DFT results

HSE06 gives monoclinic PbHgCu2SeTe3 (Cm) (at the lattice parameters of Cu2HgGeSeTe3) a theoretical energy band gap of 0.0 eV.

In the lab, unstrained BN (hexagonal, P63/mmc) shows a band gap of 6.4 eV (approximate). rev-vdW-DF2 predicts that hexagonal boron nitride (uniaxial [1-100] strain of +1.5%, laterally clamped) has a theoretical energy band gap of 3.4 eV.

HSE06 predicts that rhombohedral NbTlBa2O6 (R-3) has a theoretical energy band gap of 3.7 eV.

HSE06+D3(BJ) predicts that monoclinic MoZrS4 (C2/m) has a theoretical energy band gap of 0.0 eV.

r²SCAN+D3(BJ) gives trigonal H8TiAs2F6 (P-3m1) a theoretical energy band gap of 5.4 eV.

TASK predicts that Rb2PbCd2Se4 (C2/m) (at 6 GPa) has a theoretical energy band gap of 2.4 eV.

PBEsol predicts that hexagonal Cu7Ag (P-6m2) (pressurized to 3 GPa) has a theoretical energy band gap of 0.0 eV.

HSE06 gives LaAs2O4I (P4/mmm) a theoretical energy band gap of 0.0 eV.

TPSSh gives trigonal Sb4TeSe3Br4 (P3m1) a theoretical energy band gap of 1.4 eV.

HSE06 gives rhombohedral AlIn6Sb7 (R3m) (uniaxial strain ε = -0.75% along [1-100]) a theoretical energy band gap of 0.5 eV.

rVV10 gives CO2 (Pa-3) (at 1.5 GPa) a theoretical energy band gap of 6.6 eV.

HSE06 predicts that triclinic Al3InSbAs3 (P1) has a theoretical energy band gap of 1.5 eV.

HSE06 predicts that orthorhombic SnSr3H2 (Cmcm) has a theoretical energy band gap of 0.6 eV.

GW (G0W0 from r²SCAN) predicts that cubic Cs2SiF6 (cesium silicofluoride) (Fm-3m) has a theoretical energy band gap of 11.2 eV.

PBEsol gives orthorhombic Al5Sb3Te3 (Pmm2) (biaxially strained by +1.5% in the (001) plane) a theoretical energy band gap of 0.7 eV.

vdW-DF2 gives rhombohedral GeSbTe3 (R3m) (biaxially strained by +4.5% in the (0001) plane) a theoretical energy band gap of 0.0 eV.